Simulation summary

PET-MAD-S 1.6 (machine-learned potential) run on BaCd4La (F-43m, No. 216) finished: volume = 27 Å3/atom
PBEsol run on NaMgNdHg (F-43m, No. 216), +1% [001] uniaxial strain (remark: not the ground state) finished: density of electronic states g(E) within roughly 0.2 eV on either side of the Fermi level = 2.364 states/eV per atom, average band velocity magnitude at E_F = 1.230 10⁵ m/s, spin polarization near the Fermi level = 58.32 %, maximum atom-resolved spin moment = 3.288 μB, strain energy = 0.103 meV/atom, stress along the uniaxial loading direction (positive for tension) = 0.145 GPa
r2SCAN run on Al6N5P (P3m1) finished: formation enthalpy = -1.3 eV/atom
PBEsol run on Re2CoGa (Fm-3m, No. 225), lattice fixed to that of Fe2CoGa finished: total magnetic moment per atom = 0.2 μ_B/atom
PBE+D3(BJ) run on ordered Hf0.75Ti0.25S0.75Se1.25 (P3m1, No. 156) finished: density of electronic states g(E) within roughly 0.4 eV on either side of the Fermi level = 0.143 states/eV per atom
PBEsol run on ordered Sn0.5Ge0.5 (R-3m, No. 166) (remark: doubtful) finished: average band velocity magnitude at E_F = 7.333 10⁵ m/s
PBEsol+SOC run on bcc iron (Im-3m, No. 229) finished: density of electronic states g(E) within roughly 0.2 eV on either side of the Fermi level = 0.951 states/eV per atom, average band velocity magnitude at E_F = 3.835 10⁵ m/s, maximum atom-resolved spin moment = 2.215 μB; vs observed: ordered moment 2.2 μB (bcc, for Fe, 0 K, neutron diffraction)
MACE-MPA-0 (machine-learned potential) run on TaP (P63/mmc) finished: volume = 15 Å3/atom
PBE run on Ba3Cu3SiGe2 (R32, No. 155) finished: density of electronic states g(E) within roughly 0.2 eV on either side of the Fermi level = 0.690 states/eV per atom
MS2 run on Ti2CrCN2 (P-3m1) (remark: doubtful: it includes the strain energy of another functional's geometry) finished: formation enthalpy = -1.2 eV/atom
PW91 run on B3 zinc oxide finished: compression modulus = 129 GPa; vs observed: ZnO (wurtzite, P63mc): bulk modulus 142.56 GPa (single crystal, 298 K, adiabatic, Hill average, ultrasonic pulse)
PBE run on Os6Al2C (P4/mmm, No. 123) finished: volume = 14 Å3/atom